diffusion of the Si self-interstitial along the (101) twin boundary in MnP-type NiSi | DFT-PBEsol (remark: not checked against measurements; a path might leave an antisite behind; the defect's lowest form includes an antisite, and might come apart) | migration barrier in the easiest direction minus the bulk's -0.93 eV | migration barrier in the easiest direction minus the bulk's, plus the segregation energy -3.95 eV
diffusion of the Al vacancy along the Σ7 (321)[-111] symmetric tilt grain boundary in CsCl-type RuAl | DFT-PBEsol (remark: not checked against measurements; not relaxed in its magnetic state) | migration barrier in the easiest direction minus the bulk's 0.07 eV | migration barrier in the easiest direction minus the bulk's, plus the segregation energy -1.51 eV
diffusion of the Si self-interstitial along the coincidence interface of B20 CoSi(001) with Ta-terminated WC-type TaN(0001), surface cell ratio 8:21, misorientation 0°, ε1 = -0.5% and ε2 = -1.5% in TaN | DFT-r2SCAN (remark: this method missed its lab check; an idealized interface; a path might leave an antisite behind; the host has moments that may be an artifact; not relaxed in its magnetic state; the defect's lowest form includes an antisite, and might come apart; the interface was relaxed in a higher electronic state) | migration barrier in the easiest direction minus the bulk's 1.47 eV | migration barrier in the easiest direction minus the bulk's, plus the segregation energy -2.92 eV
diffusion of the Sc self-interstitial along the coincidence interface of Al3Sc(111) with O-terminated α-quartz SiO2(0001), surface cell ratio 3:4, misorientation 30°, ε1 = 1.7% and ε2 = 1.7% in SiO$_2$ | DFT-PBEsol (remark: the same calculation in r2SCAN missed its lab check; an idealized interface; metastable, as the host can rebuild around the defect; a path might leave an antisite behind; may depend on the cell's width; the defect's lowest form includes an antisite, and might come apart; a lower structure may exist) | migration barrier in the easiest direction minus the bulk's 1.21 eV | migration barrier in the easiest direction minus the bulk's, plus the segregation energy -3.37 eV
diffusion of the Si self-interstitial along the metastable form of the coincidence interface of Si-terminated NiSi2(111) with N-terminated TiN(111), matched at 7:12 surface cells, rotated by 10.9°, TiN strained by -2.8% and -2.8% | RPBE (remark: the same calculation in r2SCAN missed its lab check; an idealized interface; a path might leave an antisite behind; the defect's lowest form includes an antisite, and might come apart; the clean interface may be only metastable) | migration barrier in the easiest direction minus the bulk's 0.40 eV | migration barrier in the easiest direction minus the bulk's, plus the segregation energy -3.11 eV
diffusion of the Al self-interstitial along the coincidence interface of NiAl(110) with two sheets of graphene, matched at 9:20 surface cells, rotated by 30°, graphene strained by 0.8% and -1.2% | r²SCAN+rVV10 (remark: the same calculation in r2SCAN missed its lab check; an idealized interface; the defect's lowest form includes an antisite, and might come apart) | migration barrier in the easiest direction minus the bulk's 0.34 eV | migration barrier in the easiest direction minus the bulk's, plus the segregation energy -4.47 eV